{"formula": "PtTe2", "sg": "P-3m1", "xc": "rev-vdW-DF2", "ΔEf [eV/atom]": -0.38, "lab value": "formation enthalpy = -14 kcal/mol, or -0.202 eV/atom (298 K)"}
{"formula": "PbI2", "sg": "Pmmn", "xc": "r²SCAN+rVV10", "ΔEf [eV/atom]": -0.69, "lab value": "PbI2 (CdI2 type, P-3m1): formation enthalpy = -41.85 kcal/mol, or -0.6049 eV/atom (298 K)"}
{"formula": "NaBiS2", "sg": "R-3m", "xc": "r2SCAN meta-GGA", "ΔEf [eV/atom]": -0.88}
{"formula": "BiBr", "sg": "Cmcm", "xc": "r2SCAN meta-GGA", "ΔEf [eV/atom]": -0.47}